Calculated properties

According to revTPSS, Pb4CCl4 (I4/mmm) (on the lattice of Cd4CCl4) (remark: doubtful) has a mean density of states in a window of roughly ±0.2 eV centred on EF of 0.287 states/eV per atom. At the r2SCAN level, In3Ga2AlSb6 (P3m1, #156) (P3m1 ordering, 12% unlike pairs) (remark: doubtful: it includes the strain energy of another functional's geometry) shows an energy difference ΔE with respect to the P3m1 arrangement having 0% dissimilar-atom pairs of 0.555 meV/atom.